HSE06 gives MgScY [I4mm] a calculated E_gap of 0.00 eV.

BLYP predicts that Mo2RuNi [Pmmm] has an average volume per atom of 14.7 Å^3/atom.

LDA predicts that ordered In₀.₅Al₀.₂₅Ga₀.₂₅S₀.₂₅Se₀.₇₅ [Cm] has a bulk modulus B0 of 31 GPa.

r2SCAN gives Ga3AlAsSb3 [P3m1] (-2% uniaxial strain along [11-20]) a lowest zone-centre optic mode frequency (negative when imaginary) of 39.71 cm⁻¹.

MS-B86bl gives SrCr₂Sb₂ [P3̄m1] a formation enthalpy of -0.26 eV atom⁻¹.

DD-PBE0 predicts that Ag₂PbO₂ [C2/c] has a calculated minimum vertical band gap of 2.599 eV.

r2SCAN predicts that Sn₂Si₄GeC [Cmm2] has a density of 4.361 g/cc, an avg. NN distance rNN of 2.221 Å, an a-axis length of 7.678 Å, a unit-cell edge length b of 7.794 Å, a c-axis lattice parameter of 5.528 Å and an avg. NN distance (Si) of 2.185 Å.

HSE06 gives Pb₂TeCl₂ [P3̄m1] a calculated E_gap of 2.08 eV.

r2SCAN+rVV10 predicts that PtSnTe₃S [P3m1] (ε_[112̄0] = +0.5%, uniaxial) has a calculated E_gap of 0.00 eV.

HSE06+D3(BJ) gives ordered Hf₀.₅Ti₀.₅SeTe [Pm] ((100)-plane biaxial strain: +1.5%) a density of states within about 0.2 eV of the Fermi energy of 0.157 states/eV per atom, an energy difference ΔE with respect to the unstrained lattice of 4.025 meV atom⁻¹ and a mean in-plane stress (negative in compression) of 1.661 GPa.

WC gives CaLi2As2 [P-3m1] a calculated E_gap of 0.00 eV.

r2SCAN predicts that Na2TiCrSe4 [P2/m] has an electron spin polarization in an energy window around EF of 99.93 % and a largest atomic spin magnetic moment of 3.193 μ_B.